Calculated properties

| Crystal | Symmetry | System | Theory | Remark | Result |
|---|---|---|---|---|---|
| AlGa5P6 | Pmm2 | Si atom occupying a P lattice site (Si_P) (site 1 of 4), on 1 of 12 sublattice sites | r²SCAN | - | length of lattice vector a 3.873 Å; b-axis lattice constant 11.66 Å; cell length c 5.448 Å; average distance from the dopant site to its 4 nearest neighbors 2.397 Å; volume change per atom 0.944 % |
| α-diarsenic tritelluride | - | Cd atom occupying an As lattice site (Cd_As) (6-fold site), on 1 of 12 sublattice sites | r2SCAN+D3(BJ) | - | length of lattice vector a 14.68 Å; b-axis lattice constant 3.984 Å; cell length c 10.03 Å; average distance from the dopant site to its 6 nearest neighbors 2.975 Å; volume change per atom -0.081 % |
| BiInMg14 | P-6m2 | - | r²SCAN | - | length of lattice vector a 6.437 Å; cell length c 10.24 Å |
| Mg6ZnGa | I4/mmm | Li substituting for Ga, 1 in 5 | r²SCAN | doubtful: the k-mesh, or the interpolation on it, may be too coarse | length of lattice vector a 4.549 Å; cell length c 15.78 Å; average distance from the dopant site to its 12 nearest neighbors 2.978 Å |
| InNH5OF4 | P-1 | - | HSE06 | - | length of lattice vector a 5.817 Å; b-axis lattice constant 6.286 Å; cell length c 6.810 Å |
| LiSr2SiO4F | P21/m | Na substituting for Li, 1 in 4 | HSE06 | - | length of lattice vector a 6.609 Å; b-axis lattice constant 5.480 Å; cell length c 6.950 Å; average distance from the dopant site to its 5 nearest neighbors 2.214 Å; volume change per atom 1.938 % |
| KErS2 | R-3m | La substituting for Er, 1 in 7 | PBEsol | - | length of lattice vector a 4.014 Å; cell length c 21.68 Å; average distance from the dopant site to its 6 nearest neighbors 2.842 Å; volume change per atom 1.748 % |
| Co2Ti5 | P-1 | Ta atom occupying a Ti lattice site (Ta_Ti) (12-fold site), on 1 of 20 sublattice sites | r²SCAN | - | length of lattice vector a 5.567 Å; b-axis lattice constant 5.649 Å; cell length c 7.396 Å; average distance from the dopant site to its 12 nearest neighbors 2.761 Å; volume change per atom 0.791 % |